the cleavage of NH<sub>3</sub>* into NH<sub>2</sub>* and H* on the (0001) face of ruthenium predosed with 3.1 Me-amd per square nanometre (1.59 nm² cell, Me-amd: N,N'-dimethylacetamidinate) was studied in rev-vdW-DF2, where its N-H distance in the transition state (breaking bond) equals 1.40 Å, its magnitude of the transition state's imaginary frequency (rigid slab) equals 1260 cm-1, its net Bader charge on the adsorbate in the transition state equals -0.23 e and its zero-point correction to the forward barrier equals -0.23 eV.

Within rev-vdW-DF2, the step in which adsorbed NH<sub>3</sub> and adsorbed F react to give adsorbed NH<sub>2</sub> and adsorbed HF on Co/Si-terminated CoSi<sub>2</sub>(110) is found to have a N-H distance in the transition state (breaking bond) of 1.91 Å, a H-F distance in the transition state (forming bond) of 0.96 Å, a magnitude of the transition state's imaginary frequency (rigid slab) of 243 cm-1, a net Bader charge on the adsorbate in the transition state of -0.74 e and a zero-point correction to the forward barrier of -0.10 eV.

Within rev-vdW-DF2, the ALD surface step N<sub>2</sub>H<sub>4</sub>* + I* → NH<sub>2</sub>NH* + HI* on Mo(110) with 5.3 nm⁻² of preadsorbed I (cell cross-section 1.12 nm^2) (remark: the barrier may be too high, as the path starts above the reactants' lowest state) is found to have a N-H distance in the transition state (breaking bond) of 1.94 Å, a H-I distance in the transition state (forming bond) of 1.68 Å, a magnitude of the transition state's imaginary frequency (rigid slab) of 249 cm-1, a net Bader charge on the adsorbate in the transition state of -0.52 e and a zero-point correction to the forward barrier of -0.19 eV.

CNH<sub>2</sub>* → CNH* + H* on Al/Cu-terminated η2-CuAl(001) (axes b < c < a) was studied in rev-vdW-DF2, where its N-H distance in the transition state (breaking bond) equals 1.37 Å, its magnitude of the transition state's imaginary frequency (rigid slab) equals 1270 cm-1, its net Bader charge on the adsorbate in the transition state equals -1.82 e and its zero-point correction to the forward barrier equals -0.20 eV.